Task: estimate the r²SCAN ΔSCF on r²SCAN+rVV10 geometries result for a C atom (in C7H6O; bonded to H and 2 C; one of 5 alike) of reacted benzaldehyde (turned into C8H9O (with CH3 from the slab, on Si)) on CH3-terminated amorphous SiO2 (4.1 Si-CH3 nm⁻²) (coverage 0.69 per nm²) (remark: not checked against measurements; one small patch, and a learned potential made the glass; other products may be lower).
Answer: core-level C 1s binding-energy shift (relative to C bonded to H and 2 C in gaseous benzaldehyde, 1.39 and 1.39 Å from its heavy neighbours) -1.62 eV, initial-state part of the C 1s shift (relative to C bonded to H and 2 C in gaseous benzaldehyde, 1.39 and 1.39 Å from its heavy neighbours) -1.01 eV and final-state (screening) part of the C 1s shift (relative to C bonded to H and 2 C in gaseous benzaldehyde, 1.39 and 1.39 Å from its heavy neighbours) -0.61 eV

Task: estimate the RPBE ΔSCF on r²SCAN+rVV10 geometries result for a C atom (in C4H12N2Si; bonded to 3 H and N; one of 4 alike) of reacted SiH2(NMe2)2 (split into C4H13N2Si (on Ru) and H (on Ru)) on uncovered (0001) face of ruthenium (coverage 0.99 per nm²) (remark: not checked against measurements; other products may be lower; the hole is probably overscreened in this small cell; a charge-transfer final state, so the main line may lie higher).
Answer: core-level C 1s binding-energy shift (relative to C bonded to 3 H and N in gaseous SiH2(NMe2)2, after adding the adsorbate-free surface's work function) -0.60 eV

Task: estimate the HSE06 ΔSCF on r²SCAN+rVV10 geometries result for a C atom (in C8H11O2Si; bonded to H and 2 C; one of 5 alike) of the adsorbed product of the step O-H* + SiPh(OMe)3 → O-SiPh(OMe)2* + MeOH on hydroxylated monoclinic HfO2(-111) surface (2.3 terminal OH/nm², 2.3 bridging OH/nm²) (coverage 0.76 per nm²) (remark: not checked against measurements; the product may have lower forms).
Answer: core-level C 1s binding-energy shift (relative to C bonded to H and 2 C in gaseous SiPh(OMe)3, 1.39 and 1.40 Å from its heavy neighbours) -0.52 eV